Simulation summary

In4La3Sc (P4/mmm) was studied in r²SCAN, where its magnetization M equals 0.00 μB/atom.

Within r²SCAN, AlMnRu2 (Fm-3m) is found to have a magnetization M of 0.00 μB/atom.